Computed values

r²SCAN ΔSCF on r²SCAN+rVV10 geometries predicts that a Hf atom (bonded to 4 I, and to O of the surface) of intact adsorbed HfI4 on TiN(111) covered by 2/3 ML O + 1/3 ML OH, both on the N sites that continue the bulk lattice (adsorbate coverage of 1.08 per nm²) (remark: not checked against measurements; an idealized termination; less sure for a transition metal in a compound) has a ΔEB(Hf 4f7/2) relative to Hf bound to 4 I in HfI4(g), with the adsorbate-free work function φ added to the Fermi-referenced EB of -3.15 eV, a hafnium 4f7/2 chemical shift (initial-state part, relative to hafnium bonded to 4 I in HfI4 vapour, after adding the work function of the surface without adsorbates) of -1.42 eV and a Hf 4f7/2 binding-energy shift due to final-state effects, relative to hafnium bonded to 4 iodine atoms in gaseous HfI4, after adding the work function of the surface without adsorbates of -1.73 eV.
r²SCAN+SOC gives the Ca-Pd compound Ca3Pd (Pnma) (after r2SCAN structural relaxation, unit cell with c < a < b) a specific Sharvin conductance, (001) plane of 0.296 ×10¹⁵ S/m², a specific Sharvin conductance, (100) plane of 0.275 ×10¹⁵ S/m², a specific Sharvin conductance, (010) plane of 0.226 ×10¹⁵ S/m², a specific Sharvin conductance, (110) plane of 0.264 ×10¹⁵ S/m², a specific Sharvin conductance, (101) plane of 0.278 ×10¹⁵ S/m² and a specific Sharvin conductance, (011) plane of 0.278 ×10¹⁵ S/m².
HSE06 predicts that an O vacancy in the interfacial region of orthorhombic Hf0.5Zr0.5O2(100) on amorphous SiO2 (o-Hf0.5Zr0.5O2, 5.7 Å from interface 2, 2×Hf + 1×Zr coordination) (remark: one site in one model; a metastable level; this method missed its lab check; includes rebonding) has a vertical level above valence band of orthorhombic Hf0.5Zr0.5O2 (charge 0 to -1) of 5.80 eV, an ionic relaxation energy in charge state -1 after a vertical transition from charge state 0 of 0.74 eV, a vertical level above valence band of orthorhombic Hf0.5Zr0.5O2 (charge -1 to 0) of 4.01 eV, an ionic relaxation energy in charge state 0 after a vertical transition from charge state -1 of 1.05 eV and a configuration-coordinate difference ΔQ between the 0 and -1 charge states of 4.8 amu^½ Å.
PW6B95-D3(BJ)//ωB97X-D3(BJ) gives an intermediate in the gas-phase ligand-exchange reaction Al(CH3)2Cl + BH3 → AlH(CH3)Cl + BH2CH3 (2S+1 = 1, both reactant-side and product-side bonds present) (remark: not checked against measurements) a H − H(separated reactants) at 298 K of -130.5 kJ/mol.
HSE06 gives Al on Sn's site next to a vacancy of O in rutile SnO2 (P42/mnm) (charge +2, spin 1/2, about Cs symmetry, nucleus: Sn with 6 O at 2.02 to 2.26 Å, 2.26 Å from the atom with the most spin) (remark: the isotropic part lacks core polarization) a smallest-magnitude principal value of the ¹¹⁹Sn hyperfine tensor of 69.5 MHz, a principal ¹¹⁹Sn hyperfine coupling constant of intermediate magnitude of 71.4 MHz and a principal ¹¹⁹Sn hyperfine coupling constant of largest magnitude of 83.5 MHz.
r²SCAN ΔSCF on r²SCAN+rVV10 geometries gives a surface O atom (bonded to Hf, and to C of the adsorbate; accepting an H bond from O; level with the adsorbate-free surface's top heavy atom) beside reacted CH2 (turned into CH3 (with H from the slab, on O)) on hydroxylated (-111) face of monoclinic-phase HfO2 bearing 2.3 terminal and 2.3 bridging OH groups per square nanometer (adsorbate coverage of 0.76 per nm²) (remark: its lab check passed, but had no case like this; other products may be lower) a BE(O 1s) relative to E_vac of the surface prior to adsorption (single-line experimental calibration) of 535.84 eV, an O 1s binding energy shift relative to the substrate peak of 0.63 eV, an O 1s CLS in the initial-state approximation, relative to the substrate peak of -0.18 eV and a final-state (screening) contribution to the O 1s binding energy shift from the substrate line of 0.81 eV.
ωB97X-D3(BJ) gives the pre-reactive complex for gas-phase ligand exchange between AlF3 and AlH(CH3)2 to form AlHF2 and Al(CH3)2F (in the singlet electronic state) an Al-F internuclear distance for the bond formed in going from reactants to products of 1.84 Å and a Mayer bond order for the aluminum–fluorine bond established in the course of the reaction of 0.54.
HSE06-D3(BJ)//r²SCAN+rVV10 gives the reaction O-H* + MoCl5 → O-MoCl4* + HCl at a full inhibitor layer of aniline (bound by aniline + OH* → C6H6N* + H2O; 2.3 per nm²), less one molecule per cell, on hydroxylated m-ZrO2(-111) surface (4.5 bridging OH/nm²) (supercell area of 1.33 nm²) (remark: not checked against measurements; its electronic state is in doubt) a ΔETS (vs. separated reactants) of -2.58 eV, an activation energy from the adsorbed state of 0.68 eV and a transition-state energy difference between the inhibited and uninhibited surfaces (inhibited − uninhibited, each at its best site) of -0.14 eV.
r²SCAN gives Co diffusion via vacancies in Hf (P6_3/mmc) (occupying the Hf lattice site, associated with a missing Hf atom) (remark: not checked against measurements) a solute–vacancy binding energy (positive = attractive) of 0.14 eV.
rev-vdW-DF2 predicts that the reaction Mo(N(CH3)2)4(NH)* → Mo(N(CH3)2)4* + NH* on Mo/N-terminated β-Mo2N(001) has a breaking Mo-N bond distance at the TS of 2.79 Å, a modulus of the imaginary harmonic frequency of the transition structure on a rigid slab of 213 cm-1, a net Bader charge of the adsorbate at the transition state of -1.45 e and a ΔZPE‡ (forward) of -0.04 eV.
PBE0-D3(BJ)//ωB97X-D3(BJ) predicts that the gas-phase ion-pair formation e⁻ + InCl2(NHtBu) → InCl2⁻ + NHtBu⁺ (rearranged) + e⁻ (remark: not checked against measurements) has a 0 K thermochemical threshold energy of 4.31 eV.
GGA-PBEsol gives the band of the Si-Si stretch of SiH3 bonded to Si (mixed with the Si-Si stretch of SiH2 bonded to two Si; motion of the slab's own bonds; one mode per cell) at the reacting site after the step Si2H6(g) → Si2H5* + H* (at an adatom and the nearest rest atom (bare Si and bare Si)) on clean Si(111)-2×2 with adatoms (simulation cell of 1.5 nm²) (remark: not checked against measurements; the product may have lower forms; rough, from few k-points) an IR intensity per cell summed over both in-plane directions of 2.1 km/mol.
transition-state theory on r²SCAN+rVV10 gives the reaction N-H* + MoO2Br2 → N-MoO2Br* + HBr at a full inhibitor layer of acetic acid (bound by AcOH + NH2* → C2H3O2* + NH3; 4.3 per nm²), less one molecule per cell, on amorphous Si3N4, surface groups: 4.3 NH2/nm² + 4.3 NH/nm² (surface cell area 1.16 nm², p = 10 Pa) (remark: not checked against measurements; its edge-sharing tetrahedra may be unusually reactive; one patch of a glass that a learned potential made; the slab has a lower form; with estimated vibrations) an Arrhenius Ea of the reaction from the adsorbed state at 400 °C of 1.28 eV, a log10 of the frequency factor for reaction of the adsorbed molecule in s⁻¹ at 400 °C of 13.2, a log10 of the rate constant from the adsorbed state in s⁻¹ at 400 °C of 3.6, a log10 of the back-reaction rate constant in s⁻¹ at 400 °C of 11.5 and a log10 of the fraction of impinging molecules that react at 400 °C of -4.2.
LAK ΔSCF on r²SCAN geometries predicts that an O atom (neighbours Ga at 1.92 Å (which has 4 O), In at 2.16 Å (5 O), In at 2.17 Å (6 O), In at 2.31 Å (5 O); 1.73 Å from the defect) at an O vacancy holding one H (charge -1; as H on metal; the missing O was bonded to 2 In and 2 Ga; nearest metals In at 2.0 Å, In at 2.3 Å, Ga at 2.3 Å, Ga at 2.3 Å and In at 2.9 Å) in amorphous In-Ga-Zn oxide (In:Ga:Zn = 3:2:1) (remark: not checked against measurements; a learned potential made the glass; it may ionize in a larger cell; metals trap two of the electrons, and in HSE06 such forms are almost never as stable as charge +1; without the cell's charged background, about 0.2 eV higher per unit of positive charge) has an O 1s core-level binding energy shift relative to the O average in the defect-free film of -0.23 eV.
r²SCAN with semicore states predicts that a Zn atom (bonded to 4 O at 1.93 to 2.06 Å) in amorphous In-Ga-Zn oxide (In:Ga:Zn = 5:1:3) (defect-free, quenched sample 4) (remark: such values missed their lab check; a learned potential made the glass) has a C_Q (e²qQ/h) of ⁶⁷Zn of -24.2 MHz.
LAK + Boltzmann transport with a constant relaxation time predicts that yttrium nickel silicide (YNiSi3) (Cmmm) (r²SCAN meta-GGA geometry, axes labelled b, c, a from longest to shortest) (remark: the same calculation in r2SCAN missed its lab check on Hall coefficients for a constant mean free path; a component's sign depends on the scattering that is assumed; so anisotropic that a polycrystal's value can lie far from the mean) has a low-field ordinary Hall constant at 295 K for a field applied along the a direction (positive if hole-like) of 1.05 ×10⁻¹⁰ m³/C, a 295 K ordinary Hall coeff. (low field, B along b, − for electrons, + for holes) of 2.95 ×10⁻¹⁰ m³/C, a low-field ordinary RH (295 K, H ∥ c) of 0.425 ×10⁻¹⁰ m³/C and an orientationally averaged weak-field ordinary Hall coefficient at 295 K of 1.48 ×10⁻¹⁰ m³/C.